Simulation summary

crystal  system  functional  remark  result
Zn/Zr co-doped zinc-blende Al0.75Sc0.25N (8.33% Zn and 8.33% Zr, as fractions of cation sites)  stress-free, one quasi-random Al28Sc12Zr4Zn4N48 cell  DFT (LDA)  not checked against measurements  a-axis lattice constant 4.520 angstrom
rutile (TiO2)_16 cell with Zn occupying 1 of the Ti sites and 1 of the interstitial sites  lowest arrangement found, stress-free, space group Cm, the ideal rutile cell's axes a ≤ b  DFT-PBEsol  not checked against measurements; the rutile cell can't hold a distortion that may lower it  a-axis lattice constant 4.614 angstrom; lattice parameter b 4.700 angstrom; unit-cell dimension c 2.940 angstrom; V/Z 31.88 Å^3; maximum absolute deviation of the lattice angles α, β, γ from 90° 0.6 deg
Gd-substituted GaN in the layered hexagonal phase, kept flat, with Gd at 33.3% cation-site occupancy  clamped to the wurtzite phase's (0001) plane at +3% biaxial strain, one quasi-random Ga32Gd16N48 cell  DFT-PBEsol  not checked against measurements  a-axis lattice constant 3.507 angstrom; cell length c 4.960 angstrom
rocksalt-structured Al0.67Sc0.33N with 8.33% of its cation sites taken by Mg and 8.33% by Si  stress-free, one quasi-random Al24Sc16Si4Mg4N48 cell  DFT-r2SCAN  not checked against measurements  a-axis lattice constant 4.229 angstrom